First-principles data

HfSnS4 [P3m1], +1% (0001) biaxial strain by PBE0 → calculated energy gap 2.56 eV
CdSnBr6, two-dimensional crystal by HSE06 → calculated energy gap 3.06 eV
Hg4SSeTe2 [P3m1], uniaxial strain ∥ [0001]: +2.4% by r2SCAN → calculated energy gap 0.00 eV
Li6NbAsO8 [P2], uniaxial strain ∥ [010]: +1% by vdW-DF-C09 → calculated energy gap 2.85 eV
BaSrHf2O6 [Amm2] by HSE06@PBE → calculated energy gap 5.51 eV
A15 Nb3Pb [Pm-3n] by LAK → calculated energy gap 0.00 eV; vs experiment: band gap 0 eV (A15, a metal, no gap)
Ir2PtNiSi4 [Pm], under biaxial strain of +2.4% in the (100) plane, other dimensions fixed by PBEsol → calculated energy gap 0.00 eV
zinc-blende GaP [F-43m] by GW (G0W0 from PBE) → calculated energy gap 2.20 eV; vs experiment: band gap 2.26 eV (zinc blende, indirect)
GeZnO2 [P3m1] by PBEsol → calculated energy gap 0.19 eV
Tl2InBr3 [Cmmm] by LDA → calculated energy gap 1.05 eV
Al6PAs5 [Pm], -3% (001) biaxial strain by HSE06@PBE → calculated energy gap 1.71 eV
GaAl2Sb3 [P3m1] by GW (G0W0 from PBE) → calculated energy gap 0.83 eV
Pb2MgSe3 [P-3m1] by PBEsol → calculated energy gap 0.40 eV
ScF3 [Pm-3m] by PBEsol → calculated energy gap 6.26 eV
FeMn7C2 [P4/mmm] by PBEsol (remark: doubtful) → calculated energy gap 0.00 eV
Hf2ZrNbO8 [P-4m2], uniaxial strain ∥ [110]: +1.5% by r2SCAN → calculated energy gap 0.00 eV
ZnO, -0.8% (0001) biaxial strain by PBE → calculated energy gap 0.79 eV; vs experiment: unstrained ZnO (P63mc): band gap 3.25 eV
Zr4SSe7 [C2] by HSE06@PBE → calculated energy gap 2.64 eV
MnTe [Cmc2_1], uniaxial strain ∥ [010]: +0.75% by vdW-DF2 → calculated energy gap 1.41 eV; vs experiment: unstrained MnTe (NiAs type, P63/mmc): band gap 1.3 eV
ZnCd5Te6 [P31m], -2% biaxial strain in the (0001) plane by WC → calculated energy gap 0.86 eV
chalcopyrite MgSiP2 by PBE → calculated energy gap 1.37 eV; vs experiment: band gap 2.03 eV (chalcopyrite)
In2MgPb [P63/mmc] by PW91 → calculated energy gap 0.00 eV
Heusler MnFe2Al, uniaxial strain ∥ [110]: +0.8% by PBEsol (remark: not the ground state) → calculated energy gap 0.00 eV
Ni2W3 [Immm] by PBEsol → calculated energy gap 0.00 eV
WMoTe4 [P-6m2], +3% (0001) biaxial strain by HSE06 → calculated energy gap 0.84 eV
2H-AuAlO2, +0.5% (0001) biaxial strain by PBE+D3 → calculated energy gap 0.69 eV
SiGe [P3m1], +2.25% shear strain between [1-100] and [0001] by HSE06@PBE (remark: doubtful: the k-points may have missed a band edge, or a crossing of bands) → calculated energy gap 0.81 eV; vs experiment: Si0.5Ge0.5 (alloy, amorphous): optical gap 1.45 eV (film, hydrogenated a-Si,Ge:H, about 50 at.% Ge, glow discharge, Tauc plot)
MgSn5O6 [P4mm] by rev-vdW-DF2 → calculated energy gap 0.69 eV
Na2TaNbO6 [R3], uniaxial strain ∥ [0001]: -0.75% by PBE → calculated energy gap 2.75 eV
TiTaSiGe [Pmm2], +0.8% (010) biaxial strain by PBEsol → calculated energy gap 0.00 eV
CaBaHfZrO6 [Pm], ε = +3% along [100], all other strain components zero by PBEsol → calculated energy gap 3.54 eV
SrSnO2 [P2_1/m] by LDA → calculated energy gap 1.65 eV